Within PBEsol+DMFT, the (100) surface of CoNi4 in C2/m (7.1 Å film) is found to have a highest long-lived on-site d-electron moment in the paramagnetic (PM) phase of 1.327 μ_B, a largest unscreened (instantaneous) d-shell local moment of 1.776 μ_B and a m*/m_band of 3.076. Within r2SCAN+SOC, a neutral Ge-site vacancy (V(Ge)) (9-fold site) in orthorhombic Y5Ge3 in Fmmm (supercell of 32 atoms) is found to have a mean density of states in a window of roughly ±0.4 eV centred on EF of 0.937 states/eV per atom. A (110) slab of orthorhombic Ir2Ni5Ga in Fmmm (film 8.3 angstroms in thickness) was studied in HSE12s, where its E_vac − EF equals 5.04 eV. A (11-20) slab of rhombohedral CaTaN2 in R-3m (film 9.4 angstroms in thickness) was studied in rev-vdW-DF2 (remark: doubtful: it includes the strain energy of another functional's geometry), where its surface energy per unit area equals 2.13 J m-2. Pb replacing Ge (Pb(Ge)) in trigonal FeAl6Ge2 in P31m (substitution level 1/12) was studied in MACE-MPA-0 (machine-learned potential), where its substitution energy equals 1.09 eV. Within r²SCAN, a (010) slab of orthorhombic Ba2IrO3 in Immm (film 8.0 angstroms in thickness) is found to have an E_vac − EF of 2.26 eV. monoclinic Y4Al3FeI4 in Cm was studied in rev-vdW-DF2, where its magnetic moment per atom equals 0.03 μB per atom. La replacing Sr (La(Sr)) in trigonal NaSrRhF6 in P312 (doped with 25% lanthanum) was studied in r²SCAN, where its a equals 5.503 angstrom, its lattice parameter c equals 5.193 angstrom, its average bond length at the dopant site (6 nearest neighbors) equals 2.353 angstrom and its volumetric strain based on volume per atom equals 0.436 %.